{"compound": "gas-phase formation of RhH2F4 and SiH3F from RhHF5 and SiH4 via ligand exchange", "method": "ωB97X-D3(BJ)", "remark": "a species has a lower, rearranged form; a species is a high-lying quartet, not what would really form", "new Rh–H bond length in the first product [angstrom]": 1.51, "Rh-H Mayer BO (bond formed, product 1)": 0.87, "Hirshfeld partial charge on the Rh atom of the first product [e]": 0.77}